Calculated properties

CaCu5-type Cu$_{5}$La, (10-11) surface plane, top layer a half-occupied layer of Cu, then Cu and Cu and, on the other side, top layer a half-occupied layer of Cu, then LaCu$_{2}$ by r2SCAN meta-GGA => mean surface energy 1.37 J/m², mean tensile surface stress averaged over directions 1.4 N/m
SnPtY (P-62m), (10-10) surface plane, top layer Y, then Pt by r2SCAN meta-GGA => work function 3.3 eV
NaZnPO4 (P21/c), Na on Zn's site by r2SCAN with HSE06 band edges (remark: further charges may be stable) => emission width at 300 K (electron capture at charge 0) 0.81 eV
potassium hexafluoroiridate(V) (R-3), (02-21) surface plane, top layer F, then a half-occupied layer of K and F by r2SCAN meta-GGA => moment within spheres of topmost atoms (Ir) 0.88 μB
RhLiF$_{6}$ (R-3), (01-12) surface plane, top layer F, then 2 F, from the bulk band edges by HSE06 hybrid DFT => ionization potential 10.2 eV
chalcopyrite zinc tin nitride, substitutional carbon impurity at the nitrogen site (C$_{\mathrm{N}}$), chemical potentials set by the host's decomposition products by r2SCAN with HSE06 band edges => formation energy with Fermi level at valence band top (charge +3) 3.32 eV, formation energy with Fermi level at valence band top (charge +2) 2.34 eV, formation energy with Fermi level at valence band top (charge 0) 3.15 eV, formation energy with Fermi level at valence band top (charge -1) 4.20 eV
Ir$_{3}$Ca$_{5}$O$_{12}$ (P-62m), Y at infinite dilution by r2SCAN meta-GGA (remark: it replaces Ca) => heat of solution at saturation 0.08 eV, change of volume -1.1 Å³ per solute atom
rock-salt strontium monotelluride (Fm-3m), (1 1 0) surface plane, top layer a half-occupied layer of SrTe, then SrTe by r2SCAN+rVV10 => tensile surface stress averaged over directions 0.4 N/m
BaNiF4 (Cmc21), (100) surface, ending in half a plane of BaNiF4 over BaNiF4 by r2SCAN+U => empty surface states below conduction bottom 0.71 eV, tensile surface stress averaged over directions 0.7 N/m
Al$_{4}$PtCeGe$_{2}$ (R-3m), (0001) surface plane, top layer Al, then Pt by r2SCAN meta-GGA => work function 4.5 eV
Mg$_{2}$AsN$_{3}$ (Cmc2$_{1}$), substitutional molybdenum impurity at the arsenic site (Mo$_{\mathrm{As}}$), chemical potentials set by the host's decomposition products by r2SCAN with HSE06 band edges => formation energy with Fermi level at valence band top (charge +1) -0.98 eV, formation energy with Fermi level at valence band top (charge 0) 1.38 eV, formation energy with Fermi level at valence band top (charge -1) 5.28 eV
MgCuBiS$_{3}$ (P2$_{1}$/m), (0 0 1) surface plane, top layer S, then S and Mg, from the bulk band edges by r2SCAN meta-GGA => electron affinity 4.4 eV
CuAu-ordered AlInAs$_{2}$ (P-4m2), (0 0 1) surface plane, top layer a half-occupied layer of In, then As, from the bulk band edges by HSE06 hybrid DFT => ionization potential 5.0 eV
CoSi$_{3}$P$_{3}$ (P2$_{1}$), (1 0 0) surface plane, top layer Si, then 2 P, Si and Si, from the bulk band edges by HSE06 hybrid DFT => ionization potential 5.8 eV
Cu$_{3}$NiO$_{9}$P$_{2}$ (P2$_{1}$/c), neutral copper vacancy defect (Vac$_{\mathrm{Cu}}$), in the copper-rich limit, 4e position at fractional coordinates 0.26, 0.19, 0.25 by r2SCAN+U => defect formation energy 3.1 eV
Rh$_{3}$ScSi$_{7}$ (R-3c), (0001) surface plane, top layer a half-occupied layer of Sc, then 3 Si by r2SCAN meta-GGA => surface energy 1.6 J/m²
thiospinel CoRh2S4 (Fd-3m), (100) surface, ending in 2 S over 2 Rh, from the bulk band edges by r2SCAN meta-GGA => ionization potential 5.8 eV
NiPt3Se8 (R-3m) by r2SCAN+rVV10 => nearest neighbours (Ni–Se) 2.41 Å, nearest neighbours (Pt–Se) 2.50 Å
double perovskite RuGdSr$_{2}$O$_{6}$, (0 0 1) surface plane, top layer O, then 2 Sr, from the bulk band edges by HSE06 hybrid DFT => ionization potential 4.6 eV
δ-tungsten mononitride by r2SCAN meta-GGA => states at Fermi level with spin-orbit coupling 0.51 per eV per atom, cohesive energy with spin-orbit coupling 6.32 eV/atom
Te3SeO8 (P-1), Cl on O's site, site 2i at 0.32 0.36 0.07 by r2SCAN+rVV10 with HSE06 band edges (remark: further charges may be stable) => unpaired electrons (charge +3) 0.00, unpaired electrons (charge +1) 0.00, unpaired electrons (charge 0) 1, unpaired electrons (charge -1) 0.00
PrNaO$_{2}$ (I4$_{1}$/amd), oxygen vacancy defect (Vac$_{\mathrm{O}}$), growth conditions giving the lowest defect formation energy by r2SCAN with HSE06 band edges (remark: further charges may be stable) => formation energy with Fermi level at valence band top (charge +2) -4.38 eV, formation energy with Fermi level at valence band top (charge +1) -2.02 eV, formation energy with Fermi level at valence band top (charge 0) 1.67 eV
Ta4GaC3 (P63/mmc), (10-11) surface, ending in Ga (out of TaGa) over Ta, Ta, C, TaC, Ga (out of TaGa), C, Ta (out of TaGa), Ta, Ta (out of TaC), Ta, C, C, C and TaC by r2SCAN meta-GGA => work function 3.8 eV
Ta$_{2}$CTeS (P3m1) by r2SCAN+rVV10 => layer thickness between outermost nuclei 5.92 Å, layer strain when freed 0.0 %, layer spacing in the crystal 9.15 Å, shortest contact between layers 3.75 Å